DFT results

r2SCAN with HSE06 band edges predicts that the Cr_Cd defect in CdRb2CsH5 [I4/mcm, no. 140] has a 0–0 transition energy for hole capture starting from charge state -1 of 2.49 eV, an E_rel (h⁺ capture at q = -1) of 0.99 eV, an average phonon energy for hole capture in charge state -1 of 72 meV, a classical energy barrier for hole capture by multiphonon emission at charge -1 of 0.57 eV, an emission peak energy for radiative hole capture in charge state -1 of 1.50 eV and a spectral width of the emission at T = 300 K (h⁺ capture, initial q = -1) of 0.67 eV.
r²SCAN predicts that the (11-20) surface plane of Sr7ZrB6O18 [R-3, no. 148] (outermost layer O, subsurface a half layer of Sr and Sr, from the bulk band edges) has a VBM depth below vacuum of 4.39 eV.
r²SCAN predicts that the neutral Va_V defect in Al10V [Fd-3m, no. 227] (V-rich regime) has an E_form of 2.78 eV.
r2SCAN+rVV10 predicts that the (310) surface plane of ZnLa5Te4 [I4/m, no. 87] (outermost layer ZnLa5Te4, subsurface ZnLa5Te4) has a work function of 3.04 eV.
DD-RSH-CAM gives the Ta_Y defect in T-yttrium tantalate [I41/a, no. 88] (remark: further charges may be stable) a charge-state transition level (2+/1+) referenced to the VBM of 4.53 eV, a charge-state transition level (2+/1+) under the CBM of 2.83 eV, a charge-state transition level (1+/0) referenced to the VBM of 5.89 eV and a donor ionization energy (1+/0) of 1.47 eV.
r2SCAN+rVV10 gives the (100) surface plane of Sn3Se4 [C2/m, no. 12] (outermost layer Sn, subsurface 2 Se and, on the other side, outermost layer 2 Se, subsurface Sn) an average surface energy of the two slab faces of 0.25 J m⁻² and a mean tensile surface stress τ (in-plane average) of 0.8 N/m.
r²SCAN gives the (001) surface plane of Sc5O7 [C2/m, no. 12] (outermost layer O, subsurface Sc) an average surface energy of the two slab faces of 1.29 J m⁻² and a mean tensile surface stress τ (in-plane average) of -2.9 N/m.
r2SCAN+rVV10 with HSE06 band edges gives the Vac_Te defect in Zn2TeSe [R3m, no. 160] a 0–0 transition energy for hole capture starting from charge state -2 of 1.29 eV, an E_rel (h⁺ capture at q = -2) of 0.32 eV, an average phonon energy for hole capture in charge state -2 of 19 meV, a lower-bound estimate of the Huang–Rhys parameter S for hole trapping in charge state -2 of 16.5, a classical energy barrier for hole capture by multiphonon emission at charge -2 of 0.74 eV and an emission peak energy for radiative hole capture in charge state -2 of 0.97 eV.
HSE06 predicts that Li on Ga's site next to S on N's site in wurtzite GaN [P63mc] (remark: shallow levels aren't counted) has a highest stable q of 1 e and a most negative stable charge state of -1 e.
r²SCAN gives the (101) surface plane of RuTi3O8 [Immm, no. 71] (outermost layer a half layer of O, subsurface a half layer of RuO2, a half layer of O and Ti) a half the trace of the surface stress tensor (tensile positive) of -0.5 N/m.
r2SCAN+rVV10 gives Hf and Te on each other's sites in HfTe5 [Cmcm] (charge: 0) a defect formation energy E_form of a closely spaced antisite pair of 2.60 eV.
r2SCAN+rVV10 with HSE06 band edges predicts that the N_S defect in GeSeS [P21/c, no. 14] has an E_ZPL (electron capture, initial charge 0) of 1.71 eV, a relaxation energy for electron capture in charge state 0 of 0.40 eV, an average vibrational quantum for electron capture by a centre of charge 0 of 39 meV, a Huang–Rhys factor (lower bound) for electron capture in the 0 charge state of 10.3, a classical barrier for nonradiative electron capture in the 0 charge state of 1.09 eV and a PL band maximum ħω_max for radiative capture of a CBM electron in charge state 0 of 1.32 eV.
r²SCAN gives N on C's site next to S on C's site in C [Fd-3m] a pairing energy for (N_C-S_C)[2+] from N_C[1+] + S_C[1+] (energy released on pairing) of 0.30 eV and a pairing energy for (N_C-S_C)[1+] from N_C[0] + S_C[1+] (energy released on pairing) of 2.87 eV.
r2SCAN+rVV10 gives the (101) surface plane of CeTeCl [Pnma, no. 62] (outermost layer Cl, subsurface Ce) a perpendicular relaxation of the outermost chlorine atoms away from the slab's central plane of 0.14 angstrom.
HSE06 gives a substitutionally disordered alloy of BaZrxTi1−xO3 (x = 0.476) [Pm-3m, no. 221] a theoretical band gap of 4.03 eV.
r2SCAN+rVV10 with HSE06 band edges predicts that the F_Se defect in Mo2Se3S [P3m1, no. 156] (Wyck. 1a, frac. coords. 0 0 0.62) has a spectral width of the emission at T = 300 K (h⁺ capture, initial q = 0) of 0.33 eV.